First-principles data

Within r²SCAN, Rb2CuRhF6 (Fm-3m) is found to have a V/N of 14.3 A^3/atom.
Within r²SCAN, Mg2Zr2GaAl (P-6m2) is found to have a V/N of 19.5 A^3/atom.
Within r²SCAN, Au3AsS3 (#161) is found to have a V/N of 22.2 A^3/atom.
Within r²SCAN, MgSrBa2 (#99) is found to have a V/N of 52.4 A^3/atom.